We ran r²SCAN on ZrZnGa2 (space group P4/mmm) (remark: metallic, and in good metals electrons carry most of the heat) and found that its electronic thermal conductivity by Wiedemann Franz at 300 K is 96 W/(m K), its bulk over shear modulus is 1.52, its longitudinal sound speed is 5.32 km/s, its transverse sound speed is 3.15 km/s, its mean sound speed is 3.49 km/s, its Debye temperature is 408 K and its minimum lattice thermal conductivity is 1.0 W/(m K).

When intermetallic LaPt4Sn (space group No. 216) is calculated with r²SCAN, the density is 15 g/cm³.